Simulation summary

ScZrN (R3m) was studied in r2SCAN, where its site magnetic moment (max.) equals 0.11 Bohr magnetons, its magnetization equals 0.02 T and its unsigned degree of spin polarisation at EF equals 46 %.
AlFe3Mn8Li4O16 (Pm, #6) was studied in r2SCAN+U, where its site magnetic moment (max.) equals 4.00 Bohr magnetons, its magnetization equals 0.75 T and its FM stabilisation energy against the most favourable competing order equals -170 meV per magnetic atom.
V2NiCuSi2 (Pmc21) was studied in r2SCAN, where its site magnetic moment (max.) equals 1.21 Bohr magnetons, its magnetization equals 0.00 T and its unsigned degree of spin polarisation at EF equals 0.00 %.
MoSnMg2Se6 (R-3m, #166) was studied in r2SCAN+rVV10 (remark: the magnetic order is undecided), where its site magnetic moment (max.) equals 1.88 Bohr magnetons, its magnetization equals 0.09 T, its unsigned degree of spin polarisation at EF equals 26 % and its FM stabilisation energy against the most favourable competing order equals 0.0 meV per magnetic atom.
Within r2SCAN, Ta4Fe2O13 (C2/c, #15) is found to have a site magnetic moment (max.) of 3.59 Bohr magnetons, a magnetization of 0.00 T and a FM stabilisation energy against the most favourable competing order of -195.2 meV per magnetic atom.
Within PBEsol, FeYSi (Pnma, #62) (remark: the magnetic order is undecided) is found to have a site magnetic moment (max.) of 0.45 Bohr magnetons, a magnetization of 0.00 T, an unsigned degree of spin polarisation at EF of 0.00 % and a FM stabilisation energy against the most favourable competing order of -1 meV per magnetic atom.
Within r2SCAN, SnMnIr2 (Cmmm, #65) is found to have a site magnetic moment (max.) of 3.94 Bohr magnetons, a magnetization of 0.00 T, an unsigned degree of spin polarisation at EF of 0.00 % and a FM stabilisation energy against the most favourable competing order of -112 meV per magnetic atom.
Within r2SCAN+rVV10, NiAgPS4 (Pnma, #62) is found to have a site magnetic moment (max.) of 1.34 Bohr magnetons, a magnetization of 0.00 T and a FM stabilisation energy against the most favourable competing order of -115 meV per magnetic atom.
V3Se5 (P-1, #2) was studied in r2SCAN+rVV10, where its site magnetic moment (max.) equals 1.87 Bohr magnetons, its magnetization equals 0.36 T, its unsigned degree of spin polarisation at EF equals 97 % and its FM stabilisation energy against the most favourable competing order equals 18 meV per magnetic atom.
V3Ga2S6 (P-3m1, #164) was studied in r2SCAN, where its site magnetic moment (max.) equals 2.26 Bohr magnetons, its magnetization equals 0.00 T and its FM stabilisation energy against the most favourable competing order equals -236 meV per magnetic atom.
PbCu6O8 (Fm-3m) was studied in r2SCAN, where its site magnetic moment (max.) equals 0.55 Bohr magnetons, its magnetization equals 0.00 T and its FM stabilisation energy against the most favourable competing order equals -79 meV per magnetic atom.
TiMnCaN3 (C2/m, #12) was studied in r2SCAN, where its site magnetic moment (max.) equals 2.96 Bohr magnetons and its FM stabilisation energy against the most favourable competing order equals -145 meV per magnetic atom.
Within r2SCAN, Mn8LiN12 (P-6m2, #187) is found to have a site magnetic moment (max.) of 2.47 Bohr magnetons, a magnetization of 0.20 T and an unsigned degree of spin polarisation at EF of 35 %.
PdCoGe (P-62m, #189) was studied in r2SCAN, where its site magnetic moment (max.) equals 1.52 Bohr magnetons, its magnetization equals 0.00 T, its unsigned degree of spin polarisation at EF equals 0.00 % and its FM stabilisation energy against the most favourable competing order equals -25 meV per magnetic atom.
Sc2Cu2O5 (P21/m, #11) was studied in r2SCAN+U, where its site magnetic moment (max.) equals 0.62 Bohr magnetons, its magnetization equals 0.00 T and its FM stabilisation energy against the most favourable competing order equals -30 meV per magnetic atom.
Within r2SCAN+rVV10, SnCo2Br6 (I4mm, #107) is found to have a site magnetic moment (max.) of 2.47 Bohr magnetons, a magnetization of 0.00 T and a FM stabilisation energy against the most favourable competing order of -142 meV per magnetic atom.
Mo2AlFe5O12 (R3, #146) was studied in r2SCAN+U, where its site magnetic moment (max.) equals 3.92 Bohr magnetons, its magnetization equals 0.00 T and its FM stabilisation energy against the most favourable competing order equals -236.1 meV per magnetic atom.
Within r2SCAN, Mn2O5As (C2/c, #15) is found to have a site magnetic moment (max.) of 4.12 Bohr magnetons, a magnetization of 0.00 T and a FM stabilisation energy against the most favourable competing order of -39 meV per magnetic atom.
Li24MnO13(O2) (P-1) was studied in HSE06, where its site magnetic moment (max.) equals 2.63 Bohr magnetons, its magnetization equals 0.00 T and its FM stabilisation energy against the most favourable competing order equals -8 meV per magnetic atom.
Within r2SCAN+U, MnTe6O13 (R-3, #148) is found to have a site magnetic moment (max.) of 4.22 Bohr magnetons, a magnetization of 0.00 T and a FM stabilisation energy against the most favourable competing order of -4 meV per magnetic atom.
Al2Mn2LaB (P4/mmm, #123) was studied in r2SCAN, where its site magnetic moment (max.) equals 2.74 Bohr magnetons, its magnetization equals 0.00 T, its unsigned degree of spin polarisation at EF equals 0.00 % and its FM stabilisation energy against the most favourable competing order equals -13 meV per magnetic atom.
double perovskite OsNd2LiO6 was studied in r2SCAN (remark: 4f moments left out), where its site magnetic moment (max.) equals 1.34 Bohr magnetons, its magnetization equals 0.00 T and its FM stabilisation energy against the most favourable competing order equals -20 meV per magnetic atom.
MgVMo3N6 (P-6c2) was studied in PBEsol, where its site magnetic moment (max.) equals 0.82 Bohr magnetons, its magnetization equals 0.11 T, its unsigned degree of spin polarisation at EF equals 98 % and its FM stabilisation energy against the most favourable competing order equals 17 meV per magnetic atom.
Within r2SCAN, Pd6NiSb (P4/nmm, #129) (remark: the magnetic order is undecided) is found to have a site magnetic moment (max.) of 1.02 Bohr magnetons, a magnetization of 0.00 T, an unsigned degree of spin polarisation at EF of 0.00 % and a FM stabilisation energy against the most favourable competing order of -3 meV per magnetic atom.